[r2SCAN+rVV10] monoclinic Cr3Nb5Se20 (#6): Cr 3d orbital occupancy per atom = 4.8, EF-referenced center of mass of the occupied Cr 3d partial DOS = -2.44 eV, Nb 4d orbital occupancy per atom = 4.0, Se 4p orbital occupancy per atom = 4.3, EF-referenced center of mass of the occupied Se 4p partial DOS = -3.69 eV
[r2SCAN] TmRh3B (Pm-3m): mean net atomic charge of Tm from Bader analysis = 1.69 e, mean net atomic charge of Rh from Bader analysis = -0.55 e, mean net atomic charge of B from Bader analysis = -0.04 e